Within r²SCAN+SOC, a neutral In-on-Pd antisite (site 4 of 4) in Mg2Pd9In (space group P4/mmm) (24-atom cell) is found to have a density of states within about 0.4 eV of the Fermi level of 0.644 states/eV per atom.

Within hybrid DFT (HSE06), MgCd₄O₅ (space group I4/mmm) is found to have an energy of formation of -1.33 eV per atom.

The (112̄0) surface of Li₃SmBi₂ (space group P3̄m1) (7.0 Å thick) was studied in DFT-PBEsol, where its net moment equals 0.88 μB per atom.

The neutral N vacancy (site 2 of 2) in Zr₈Ga₄CN₃ (space group P3̄m1) (calculated in a cell of 48 atoms) was studied in DFT-PBEsol, where its density of states within about 0.4 eV of the Fermi level equals 0.430 states/eV per atom.

K incorporated on the Ca sublattice in fluorite CaF₂ (dopant: K, 12.5%) was studied in DFT (r2SCAN), where its computed gap between filled and empty levels equals 0.000 eV.

Within TPSS, CsSrCl₃ (space group P4/mbm) is found to have a volume of 36.9 Å³ per atom.

ZrCo₂P₂ (space group Fmmm) was studied in DFT (r2SCAN), where its density of states within about 0.4 eV of the Fermi level equals 0.349 states/eV per atom, its spin polarisation near the Fermi level equals -9.75 % and its largest spin moment on one atom equals 0.692 μB.

The (100) surface of BaMgPt2Al (space group I-4m2) (6.4 Å film) was studied in DFT (r2SCAN), where its work function equals 3.48 eV.

A neutral Ta-on-Ir antisite in TaIrSi (space group Pnma) (24-atom cell) was studied in TASK, where its density of states within about 0.4 eV of the Fermi level equals 0.341 states/eV per atom.

Within SCAN+rVV10, As incorporated on the Ge sublattice in Fe₃Sn₂Ge (space group P6/mmm) (substitution level 1/6) (remark: not the ground state) is found to have a density of states within about 0.4 eV of the Fermi level of 0.528 states/eV per atom, a spin polarisation near the Fermi level of -10.26 %, a net spin moment of the cell of 44.2 μB and a largest spin moment on one atom of 2.605 μB.

Within DFT (r2SCAN), Zn₃CdHg₆S₂Te₈ (space group Cm) is found to have a volume of 31.3 Å³ per atom.

Within DFT-PBEsol, a neutral P vacancy (site 1 of 7) in Ta3W2Mo2P7 (space group P3m1) (42-atom cell) is found to have a density of states within about 0.4 eV of the Fermi level of 0.421 states/eV per atom.

A sheet of GeP (space group R3m) (4 layers) was studied in PBEsol+D3 (remark: doubtful), where its ionization potential equals 4.81 eV.

Within DFT (r2SCAN), Fe₂Pt₄Ni₃ (space group C2/m) is found to have a net moment of 1.12 μB per atom.

Within hybrid DFT (HSE06), the (110) surface of Pt₃PdNi₄ (space group P4mm) (5.7 Å thick) (remark: doubtful: it includes the strain energy of another functional's geometry) is found to have a surface energy of 1.71 J/m².

A neutral P-on-Al antisite in Ga3AlN2P2 (space group Amm2) (32-atom cell, from the pure elements) was studied in hybrid DFT (HSE06) (remark: doubtful: it includes the strain energy of another functional's geometry), where its defect formation energy equals 2.80 eV.

TiV2Sn (space group P42/mmc) was studied in WC, where its density of states within about 0.4 eV of the Fermi level equals 1.471 states/eV per atom.

Within optB88-vdW, the neutral Pb vacancy in Cs₂AgPbCl₆ (space group I4/m) (40-atom supercell, elemental reference states) (remark: doubtful: it includes the strain energy of another functional's geometry) is found to have a defect formation energy of 3.97 eV.

The (010) surface of MgZnTe₂ (space group Pna2₁) (13.3 Å thick) was studied in OFR2, where its electron affinity equals 3.18 eV.

The neutral Y vacancy in Y₃NiIn₃Si₂ (space group P31m) (27-atom supercell, elemental reference states) was studied in DFT-PBEsol, where its defect formation energy equals 2.95 eV.

Within DFT (LDA), the neutral Rb self-interstitial in RbScTe₂ (space group P6₃/mmc) (calculated in a cell of 32 atoms) (remark: doubtful) is found to have a net spin moment of the cell of 0.001 μB and a largest spin moment on one atom of 0.000 μB.

Within DFT-PBEsol, a neutral Nb-on-Ti antisite in TiTaNb₂N₄ (space group P4mm) (calculated in a cell of 32 atoms) is found to have a density of states within about 0.4 eV of the Fermi level of 0.426 states/eV per atom.

Within r²SCAN+rVV10, a neutral Au-on-S antisite (site 3 of 4) in AuAsS₄ (space group P1̄) (calculated in a cell of 36 atoms) is found to have a computed widest gap near the Fermi level of 0.637 eV and a computed gap between filled and empty levels of 0.299 eV.

The (010) surface of InGaAs₂ (space group Pmc2₁) (14.4 Å thick) was studied in hybrid DFT (HSE06), where its electron affinity equals 3.99 eV.